Simulation summary

magnesium germanium phosphide (MgGeP₂) in I-42d, tetragonal by r2SCAN+rVV10 => maximum acousto-optic figure of merit M2 for longitudinal waves 15.33 10⁻¹⁵ s³/kg, maximum n⁷p²/(ρv) for Brillouin scattering 70.2 10⁻⁹ m² s/kg, pressure coefficient of the mean refractive index -7.01 10⁻³ per GPa, maximum stress-optic constant C 32.7 per TPa
SrPtH₃ in C2/c, monoclinic by r2SCAN+rVV10 => maximum acousto-optic figure of merit M2 for longitudinal waves 168.55 10⁻¹⁵ s³/kg, maximum n⁷p²/(ρv) for Brillouin scattering 3341.6 10⁻⁹ m² s/kg, pressure coefficient of the mean refractive index 35.54 10⁻³ per GPa, maximum stress-optic constant C 58.4 per TPa
ordered Cs₂Te₁.₅S₁.₅ in P2₁, monoclinic by r2SCAN+rVV10 => maximum acousto-optic figure of merit M2 for longitudinal waves 596.09 10⁻¹⁵ s³/kg, maximum n⁷p²/(ρv) for Brillouin scattering 8912 10⁻⁹ m² s/kg, pressure coefficient of the mean refractive index 126.61 10⁻³ per GPa, maximum stress-optic constant C 127.82 per TPa
ordered In₀.₇₅Al₀.₂₅N in Cm, monoclinic by r2SCAN+rVV10 => maximum acousto-optic figure of merit M2 for longitudinal waves 13.26 10⁻¹⁵ s³/kg, maximum n⁷p²/(ρv) for Brillouin scattering 1373 10⁻⁹ m² s/kg, pressure coefficient of the mean refractive index -9.82 10⁻³ per GPa, maximum stress-optic constant C 5.53 per TPa
Rb₅HoO₄ in Pmmn, orthorhombic by r2SCAN+rVV10 => maximum acousto-optic figure of merit M2 for longitudinal waves 3.70 10⁻¹⁵ s³/kg, maximum n⁷p²/(ρv) for Brillouin scattering 54.2 10⁻⁹ m² s/kg, pressure coefficient of the mean refractive index 7.49 10⁻³ per GPa
YAsO₃ in C2/c, monoclinic by r2SCAN+rVV10 => maximum acousto-optic figure of merit M2 for longitudinal waves 4.67 10⁻¹⁵ s³/kg, maximum n⁷p²/(ρv) for Brillouin scattering 286 10⁻⁹ m² s/kg, pressure coefficient of the mean refractive index 4.47 10⁻³ per GPa, maximum stress-optic constant C 14.01 per TPa